hexagonal Os [P63/mmc, No. 194], interstitial F diffusion by DFT-r2SCAN (remark: not checked against measurements; reaching this path from the most stable site may cost more) => migration barrier for diffusion along [001] (without zero-point energy) 1.14 eV, migration barrier for diffusion along [001] (with zero-point energy) 1.08 eV
beta-Si3N4 [P63/m], interstitial O next to interstitial O, net spin 0 μB at charge -2 and 1 μB at charge -3, in a metastable form at charge -2 by DFT-r2SCAN (remark: one charge is never the lowest (negative U); the pair isn't bound at some charges; this method missed its lab check) => transition level above valence band (-2/-3) 2.54 eV, transition level below conduction band (-2/-3) 2.45 eV
bare Al(111) surface, ordered monolayer of the phosphonic acid C8H19O3P (R-PO(OH)2 → RPO3H* + ½ H2, R = octyl), surface density 3.63 molecules per nm², 1 in each cell by optB88-vdW on rev-vdW-DF2 geometries (remark: not checked against measurements; a thicker slab binds a little more weakly) => reaction energy per molecule (from the uncoated surface and the gas, negative if favourable) -3.53 eV
Mo monomer at a close-packed step on Ag(100) by transition-state theory on PBEsol with r2SCAN+rVV10's prefactor (remark: the same calculation in r2SCAN+rVV10 missed its lab check on barriers; the adatom is metastable, as it's lower once it enters or rearranges the surface; the prefactor is assumed, and may be tenfold off) => rate per path of descending the step by exchange (25 °C) 490000 s⁻¹, rate per path of descending the step by exchange (100 °C) 1.1e+07 s⁻¹, rate per path of descending the step by exchange (250 °C) 3.8e+08 s⁻¹, rate per path of descending the step by exchange (400 °C) 2.7e+09 s⁻¹